DFT results

Within LDA, Cd incorporated on the Al sublattice (Cd_Al) (14-fold site) in LaCr4Al8 (C2/m) (site fraction 1/16) (remark: doubtful: it includes the strain energy of another functional's geometry) is found to have a substitution energy of 0.98 eV.

Within r2SCAN, Ca incorporated on the Ba sublattice (Ca_Ba) in Ba2CdWO6 (I4/m) (site fraction 1/6) is found to have a substitution energy of 0.68 eV.

Nb substituting for W in WSi4C5 (R3m) (1 in 4) was studied in PBEsol, where its substitution energy equals -0.74 eV.

Within SCAN+rVV10, Pb incorporated on the Al sublattice (Pb_Al) in PtAuAl4 (P4/mmm) (site fraction 1/16) (remark: doubtful: it includes the strain energy of another functional's geometry) is found to have a substitution energy of 2.08 eV.

Within PBEsol, Cr incorporated on the Zr sublattice (Cr_Zr) in Zr3O (P6_322) (site fraction 1/18) is found to have a substitution energy of 2.02 eV.

Within r2SCAN, Cu incorporated on the Pt sublattice (Cu_Pt) in PtPdSn4 (P4/mmm) (site fraction 1/4) is found to have a substitution energy of 1.55 eV.

Within r2SCAN+D3(BJ)-ATM, Sr incorporated on the La sublattice (Sr_La) in La2Pt3GaSi4 (C222) (site fraction 1/6) (remark: doubtful: it includes the strain energy of another functional's geometry) is found to have a substitution energy of 1.15 eV.

Hg incorporated on the Cu sublattice (Hg_Cu) (site 2 of 3) in ordered CuGa0.5Al0.5O2 (Imm2) (site fraction 1/8) was studied in BLYP (remark: doubtful: it includes the strain energy of another functional's geometry), where its substitution energy equals 1.29 eV.

Within HSE06+D3(BJ), Zr incorporated on the Ti sublattice (Zr_Ti) (next to 3 Se and 3 Te) in Ti2Pd3Te8Se2 (P3m1) (site fraction 1/6) is found to have a substitution energy of -0.93 eV.

Cl substituting for C (site 4 of 4) in Ta7NbC4 (P3m1) (1 in 16) was studied in PBEsol, where its substitution energy equals 4.12 eV.

Si incorporated on the In sublattice (Si_In) in ordered In0.25Ga0.75As (P3m1) (site fraction 1/4) was studied in HSE06 (remark: doubtful), where its substitution energy equals 1.34 eV.

Within r2SCAN+D3(BJ)-ATM, Hf incorporated on the Bi sublattice (Hf_Bi) (site 2 of 2) in β-bismuth orthotantalate (site fraction 1/4) is found to have a substitution energy of -4.33 eV.